DFT results

tetragonal Al3Cu [P4/mmm] was studied in DFT (r2SCAN), where its ρ equals 4.115 g/cm^3, its average nearest-neighbor distance equals 2.632 Å, its cell parameter a equals 2.765 Å, its c lattice constant equals 7.629 Å and its minimum Cu–neighbor distance d_min equals 2.588 Å.
KNaVNbO6 [Pmmm] was studied in DFT-PBE, where its ΔEf equals -2.31 eV/atom.